Computed values

Np2Co2In(100) (space group P4/mbm) (Np termination above Co) was studied in r²SCAN, where its tensile surface stress τ averaged over in-plane directions equals 0.6 N/m.
Within r2SCAN+rVV10, the (112) surface of CdZnTe2 (space group P-4m2) (ending in Te over CdZn) is found to have a tensile surface stress τ averaged over in-plane directions of 0.4 N/m.
Within r²SCAN, the (101) surface of La3Cu4P4O2 (space group I4/mmm) (ending in P over Cu and La) is found to have a tensile surface stress τ averaged over in-plane directions of 0.9 N/m.
HfCo3B2(10-11) (space group P6/mmm) (half a plane of Co termination above B) was studied in r²SCAN, where its tensile surface stress τ averaged over in-plane directions equals 1.9 N/m.
Al4(P2S6)3(201) (space group C2) (2 S (out of 3 S) termination above P, 3 S, Al, S (out of 3 S) and P) was studied in r2SCAN+rVV10, where its tensile surface stress τ averaged over in-plane directions equals 0.0 N/m.
Ni5Pt2(31-1) (space group C2/m) (Ni5Pt2 termination above Ni5Pt2) was studied in r²SCAN, where its tensile surface stress τ averaged over in-plane directions equals 2.5 N/m.
Ti4C3N(01-18) (space group R-3m) (Ti4C3N termination above Ti4C3N) was studied in r²SCAN, where its tensile surface stress τ averaged over in-plane directions equals 3.5 N/m.
Within r²SCAN, Sr2La2MgRuO8(001) (space group P-1) (half a plane of O termination above 2 Sr) is found to have a tensile surface stress τ averaged over in-plane directions of 0.3 N/m.
Heusler Ru2MnGa(111) (space group Fm-3m) (half a plane of Ga termination above Ru) was studied in r²SCAN, where its tensile surface stress τ averaged over in-plane directions equals 1.3 N/m.
Within r²SCAN, omega-phase titanium(10-11) (Ti termination above Ti and Ti) is found to have a tensile surface stress τ averaged over in-plane directions of 2.3 N/m.
Within r2SCAN+U, ilmenite-type ZnMnO3(0001) (Zn termination above 3 O) is found to have a tensile surface stress τ averaged over in-plane directions of -1.2 N/m.
Sr3Pd4Bi4(100) (space group Immm) (Sr3Pd4Bi4 termination above Sr3Pd4Bi4) was studied in r2SCAN+rVV10, where its tensile surface stress τ averaged over in-plane directions equals 0.5 N/m.